First-principles data

formula  system  functional  remark  mean Born dynamical charge of oxygen in the a direction [e]  average Z*bb(O) [e]  average Born effective charge of O along the c axis [e]
halite-structure MgO with 2 Ti and 2 vacancies on the Mg sublattice per 16 formula units  lowest arrangement found, stress-free, space group C2/m, pseudocubic axes a ≤ b ≤ c  PBEsol on r²SCAN+rVV10 geometries  not checked against measurements  -2.13  -2.10  -2.06
rock-salt MgO with 2 Y for Mg and 1 Mg vacancy in 16 formula units  lowest arrangement found, stress-free, space group C2, pseudocubic axes a ≤ b ≤ c  PBEsol on r²SCAN+rVV10 geometries  not checked against measurements  -2.09  -2.08  -2.08